Pr₄Sc₅Rh₇O₂₄ (P2₁/c, #14) / HSE06 (remark: 4f levels left out) / calculated band gap: 2.51 eV
AsSeI (P2₁2₁2₁, #19) / HSE06 / calculated band gap: 2.01 eV